First-principles data

r2SCAN+rVV10 gives Au_3 on O-terminated TiN(111), O filling every site of the next N layer (energetically best mounded or standing shape) (remark: an idealized termination) a shortest intracluster Au–Au distance of 2.54 Å, a minimum distance to surface O atoms of 2.16 Å, a Q_Bader of the cluster of 0.61 e, a sum of the Hirshfeld spin moments of the cluster atoms of 0.0 Bohr magnetons and an adhesion energy relative to the free cluster frozen in its supported geometry (positive = bound) of 2.28 eV.
r2SCAN+rVV10 predicts that a 5-atom Au cluster on Ru(0001), with a quarter layer of O in hcp hollows (2×2) (lowest flat-lying form) (remark: the slab's magnetism may be an artefact) has a shortest intracluster Au–Au distance of 2.74 Å, a minimum distance to surface Ru atoms of 2.71 Å, a Q_Bader of the cluster of -0.63 e, a sum of the Hirshfeld spin moments of the cluster atoms of 0.0 Bohr magnetons and an adhesion energy relative to the free cluster frozen in its supported geometry (positive = bound) of 8.74 eV.